LDA gives the Te (0001) surface (space group P3_121) (9.9 Å thin film) a surface energy σ of 0.57 J m⁻². rVV10 predicts that a neutral vacant antimony site (3-fold site) in Sb2S2Se (space group C2/m) (calculated in a cell of 30 atoms) has an average outward movement of the atoms coordinating the defect site of 0.409 Å and a largest displacement magnitude among host-lattice atoms of 1.066 Å. BEEF-vdW gives Rh3NiAl4 (space group P4/mmm) a near-Fermi-level density of states (DOS, window half-width ≈ 0.4 eV) of 0.381 states/eV per atom. HSE06 predicts that a neutral boron self-interstitial in Sc4BBrCl4 (space group C2/m) (30-atom host supercell, chemical potentials taken from the elemental phases) (remark: doubtful: it includes the strain energy of another functional's geometry) has a defect formation energy of 1.14 eV. N12 gives a substitutional gold impurity at the gallium site (5-fold site) in La2Cu4Ga3Sn (space group C222) (substitution level 1/9) a near-Fermi-level density of states (DOS, window half-width ≈ 0.4 eV) of 0.551 states/eV per atom. r2SCAN predicts that the HfGeSi2O8 (010) surface (space group Cmm2) (9.5 Å thin film) has a surface energy σ of 1.25 J m⁻². PBEsol gives Ta5VPt2 (space group P-4m2) a crystal density of 16.98 g/cc, an average nearest-neighbour interatomic distance of 2.609 Å, a cell parameter a of 5.112 Å, a c of 5.037 Å, an average distance from V to its 14 nearest neighbors of 2.954 Å and an average distance from Ta to its 14 nearest neighbors of 2.956 Å. PBE0 predicts that a substitutional nitrogen impurity at the oxygen site (next to 3 Ga) in ZnGa2GeO6 (space group P-3m1) (substitution level 1/24) (remark: doubtful) has a calculated largest spacing between adjacent energy levels near the Fermi level of 1.730 eV.